AlPtLi2 (F-43m), partner: Al(111), face: (1 1 0)
functional: r2SCAN+rVV10
adhesion energy per unit area on Al(111) calculated with r2SCAN+rVV10: 2.32 J/m²
wetting ratio Wad/2γ with Al(111) (r²SCAN+rVV10): 1.06
interfacial energy γ with the aluminum (111) surface calculated using r2SCAN+rVV10: 0.04 J/m²

interface between Gd and Si(001)
functional: r2SCAN with HSE06 band edges
remark: this method failed a lab check: a barrier's change between two contacts on one III–V crystal; this method failed a lab check: a barrier's change between two nitrides or other such compounds on Si or Ge; 4f levels left out
ΦBn: 0.0873 eV
ΦBp: 1.03 eV
experiment: Gd on Si: Schottky barrier for electrons = 0.37 eV (n-type Si, contact is silicide formed by reaction of the metal)

Mo(110) bonded to NaCl(110)
functional: r2SCAN+rVV10
interfacial separation: 2.38 Å

Mg on AlP(001)
functional: r2SCAN with HSE06 band edges
remark: this method failed a lab check: a barrier's change between two contacts on one III–V crystal; this method failed a lab check: a barrier's change between two nitrides or other such compounds on Si or Ge
ΦBn: 0.665 eV
ΦBp: 1.59 eV

vertical CdBr2/WSeS heterostructure of monolayers
functional: HSE06 with r2SCAN's spin-orbit shift
calculated band gap Eg of WSeS: 1.90 eV
calculated band gap Eg of CdBr2: 4.38 eV

Cd0.75Mg0.25Se/Cd0.1875Mg0.8125Se on ZnTe(001)
functional: HSE06 with spin–orbit coupling
conduction band lineup (Cd0.1875Mg0.8125Se measured from Cd0.75Mg0.25Se): 0.692 eV
valence band lineup (Cd0.75Mg0.25Se measured from Cd0.1875Mg0.8125Se): 0.375 eV
calculated band gap Eg of Cd0.75Mg0.25Se: 1.84 eV
calculated band gap Eg of Cd0.1875Mg0.8125Se: 2.91 eV

CdSe(10-10) (P63mc)/Ba2ZnN2(101) (I4/mmm) stack
functional: r2SCAN+rVV10
interface separation energy: 1.19 J/m²
minimum interfacial distance: 2.23 Å
interface dipole Δ: 3.79 eV

Ni(111) bonded to LaAlO3(10−14)
functional: r2SCAN+rVV10 with HSE06 band edges
ΦBn: 1.53 eV

RbNdO2(0001) (R-3m) with a Ni(111) (Fm-3m) overlayer
functional: r2SCAN+rVV10 with HSE06 band edges
remark: this method failed a lab check: a barrier's change between two metals on one substrate; 4f levels left out
ΦBn: 4.07 eV
ΦBp: 0.715 eV

NbSe2(0001) (P63/mmc)/MoTe2(0001) (P63/mmc) stack
functional: r2SCAN+rVV10
remark: this method failed a lab check: work of separation
interface separation energy: 0.403 J/m²

CoW/a-SiO2 interface
functional: r²SCAN
remark: a learned potential made the glass
EWF: 4.36 eV
vacuum work function of the separated metal slab: 4.45 eV
W_sep (unrelaxed): 1.48 J/m²

C2/m Ni3Sn4(001) on Fddd Sc2Te3(001)
functional: r2SCAN+rVV10 with HSE06 band edges
remark: this method failed a lab check: a barrier's change between two metals on one substrate
ΦBn: 0.197 eV
ΦBp: 0.131 eV